First-principles data

## Sr$_{2}$InTeO$_{6}$ (space group P2$_{1}$/c)
r²SCAN results
real permittivity ε′ at 633 nm: 2.4
imaginary part of the dielectric function at 633 nm: 2.0

## Mg$_{4}$Pd$_{2}$Pt (space group R$\bar{3}$m)
r²SCAN results
real permittivity ε′ at 633 nm: -11
imaginary part of the dielectric function at 633 nm: 11

## CoPd$_{3}$ (space group P4/mmm)
r²SCAN results
real permittivity ε′ at 633 nm: -16
imaginary part of the dielectric function at 633 nm: 21

## LaYNb (space group P4/nmm)
r²SCAN results
real permittivity ε′ at 633 nm: -5.0
imaginary part of the dielectric function at 633 nm: 22

## Ti$_{3}$Ru$_{4}$Al (space group I4/mmm)
r²SCAN results
real permittivity ε′ at 633 nm: 26
imaginary part of the dielectric function at 633 nm: 31

## Zr$_{3}$NbPd$_{2}$ (space group P4/mmm)
r²SCAN results
real permittivity ε′ at 633 nm: -9.6
imaginary part of the dielectric function at 633 nm: 17

## NbV$_{2}$B$_{4}$ (space group Immm)
r²SCAN results
real permittivity ε′ at 633 nm: -0.78
imaginary part of the dielectric function at 633 nm: 20

## ZrTeSeS (space group P21/m)
r2SCAN+rVV10 results
real permittivity ε′ at 633 nm: 6.2
imaginary part of the dielectric function at 633 nm: 12

## Ag$_{4}$Au$_{3}$Ga (space group Immm)
r²SCAN results
real permittivity ε′ at 633 nm: -19
imaginary part of the dielectric function at 633 nm: 5.8

## La$_{3}$Ge$_{2}$Si$_{2}$ (space group C2/m)
r²SCAN results
real permittivity ε′ at 633 nm: 3.4
imaginary part of the dielectric function at 633 nm: 20

## BaMgGaGe$_{2}$ (space group I$\bar{4}$m2)
r²SCAN results
real permittivity ε′ at 633 nm: 13
imaginary part of the dielectric function at 633 nm: 18

## Nb$_{6}$C$_{3}$N (space group R3)
r²SCAN results
real permittivity ε′ at 633 nm: 3.8
imaginary part of the dielectric function at 633 nm: 27

## Mg$_{6}$Cu$_{2}$Zn (space group Immm)
r²SCAN results
real permittivity ε′ at 633 nm: -28
imaginary part of the dielectric function at 633 nm: 15

## CaAgGe (space group Imm2)
r²SCAN results
real permittivity ε′ at 633 nm: 19
imaginary part of the dielectric function at 633 nm: 17

## TmPtSn (space group P-62m)
r²SCAN results
real permittivity ε′ at 633 nm: 5.0
imaginary part of the dielectric function at 633 nm: 22

## CaCu$_{6}$Ge$_{2}$ (space group P4/mmm)
r²SCAN results
real permittivity ε′ at 633 nm: -7.2
imaginary part of the dielectric function at 633 nm: 14

## Ag2AuZn3 (space group Fmmm)
r²SCAN results
real permittivity ε′ at 633 nm: -21
imaginary part of the dielectric function at 633 nm: 14

## Sc$_{8}$N$_{5}$ (space group R$\bar{3}$m)
r²SCAN results
real permittivity ε′ at 633 nm: -0.24
imaginary part of the dielectric function at 633 nm: 6.3

## CaNiPdSi$_{2}$ (space group I$\bar{4}$m2)
r²SCAN results
real permittivity ε′ at 633 nm: -4.7
imaginary part of the dielectric function at 633 nm: 8.8

## Ba$_{2}$Ir$_{2}$Sn$_{2}$N (space group C2/m)
r²SCAN results
real permittivity ε′ at 633 nm: 2.3
imaginary part of the dielectric function at 633 nm: 11

## Ba$_{3}$Ni$_{7}$Al$_{2}$ (space group R$\bar{3}$m)
r²SCAN results
real permittivity ε′ at 633 nm: -5.4
imaginary part of the dielectric function at 633 nm: 14

## Ba$_{2}$AuS (space group Pmmn)
r2SCAN+rVV10 results
real permittivity ε′ at 633 nm: 2.0
imaginary part of the dielectric function at 633 nm: 0.67

## Sc3Ru2Ga (space group P4/mmm)
r²SCAN results
real permittivity ε′ at 633 nm: 2.9
imaginary part of the dielectric function at 633 nm: 16

## Mg$_{2}$HfPd$_{8}$ (space group C2/m)
r²SCAN results
real permittivity ε′ at 633 nm: -2.0
imaginary part of the dielectric function at 633 nm: 22